InGaZnO4 in the amorphous state, Zn atom (neighbours O at 1.97, 2.05, 2.12 and 2.15 Å; H at 1.70 Å; nearest metal Ga at 2.87 Å; 1.7 Å from the defect) at interstitial H (charge -1; as H on metal; nearest metals Zn at 1.7 Å, Ga at 1.9 Å, In at 3.0 Å, In at 3.3 Å and Zn at 3.4 Å) by HSE06 ΔSCF on r2SCAN geometries (remark: not checked against measurements; a learned potential made the glass; usually not the lowest form at this charge; without the cell's charged background, about 0.2 eV higher per unit of positive charge) -> core-level Zn 2p binding-energy shift (relative to its element's mean in the defect-free film) -0.39 eV